Computed values

cubic calcium titanate
functional: hybrid DFT (HSE06)
remark: doubtful: it includes the strain energy of another functional's geometry
enthalpy of formation: -3.27 eV/atom
measured: CaTiO3 (α): formation enthalpy -1658.5 kJ/mol (298 K)

BaAuAl (No. 62)
functional: MACE-MPA-0 (machine-learned potential)
remark: without LO-TO splitting
highest optical phonon frequency at Γ: 251 cm-1

AuCuFe2O4 (No. 187)
functional: SevenNet-l3i5 (machine-learned potential)
min. optical phonon freq. at Γ (imag. as negative): 47.62 cm-1

Pb2HfNbO6 (No. 139)
functional: DFT (r2SCAN)
computed band gap: 0.00 eV